MACE-MPA-0 (machine-learned potential) run on TaTiZr2Si8 (space group P2) finished: heat of formation = -0.50 eV per atom